First-principles data

We ran HSE06 on r²SCAN+rVV10 geometries on a SrTiO3–CaTiO3 perovskite superlattice with (001) orientation (1/3 cation-layer stacking, stress-free) (remark: not checked against measurements) and found that its relative energy ΔE referenced to 0.25 perovskite SrTiO3 and 0.75 perovskite CaTiO3 is 37.2 meV per formula unit.